Calculations on In2Ga3AsN4 (P1) (+0.8% uniaxial strain along [001]) with DFT-PBEsol yield a unit cell dimension a of 4.956 Å, a cell parameter along the b axis of 5.922 Å, a lattice constant c of 6.030 Å, a volumetric mass density of 6.397 g/cm^3, a mean nearest-neighbor separation of 2.051 Å and a minimum first-shell distance around As of 2.373 Å.
With DFT-PBEsol, we obtain for HfTi2VO8 (P2) (+0.8% biaxial strain in the (010) plane) a unit cell dimension a of 4.647 Å, a cell parameter along the b axis of 5.467 Å, a lattice constant c of 4.996 Å, a volumetric mass density of 5.931 g/cm^3, a mean nearest-neighbor separation of 1.883 Å and a minimum first-shell distance around Ti of 1.865 Å.